Simulation summary

Q: What does PBEsol give for Al6PAs5 in P3m1?
A: The mh* (harmonic average over directions) is 0.259 m_e, the Hill-averaged shear modulus GH is 40.51 GPa, the Hill-averaged Young's modulus is 102.9 GPa, the elastic stiffness c11 is 136.6 GPa and the elastic stiffness c12 is 47.99 GPa.

Q: What does PBE give for K2WCl6 in Fm-3m (at 1 GPa)?
A: The computed band gap is 0.00 eV.